## free-standing HfO2 slab (parent phase: non-polar orthorhombic Pbcn, orientation: (100), cation layers: 6), 1 O replaced with 1 NH per face per 30 Å² surface unit cell, indices based on a 4.9 × 5.7 × 5.2 Å unit cell
PBEsol on r2SCAN+rVV10 geometries results
remark: not checked against measurements; sensitive to the arrangement of H
magnitude of the difference between its faces' vacuum levels: 0.00 eV